DFT results

Formula & Case & Functional & Remark & Molecular adsorption energy, E(surface + molecule) − E(surface) − E(molecule) [eV] \\
\hline
methylated amorphous SiO₂ as a model for SiOCH, with 2.8 Si–CH₃ nm⁻² and 1.4 OH nm⁻² & tricarbonyl(2,3-dimethylbutadiene)ruthenium adsorbed on a full inhibitor layer of bis(dimethylamino)dimethylsilane (bound by SiMe2(NMe2)2 + H* → SiC4H12N* + C2H7N; 0.7 per nm²), simulation cell cross-section 1.45 nm² & rev-vdW-DF2//r²SCAN+rVV10 & not checked against measurements; one patch of a glass that a learned potential made; the slab may have a lower form & -0.54 \\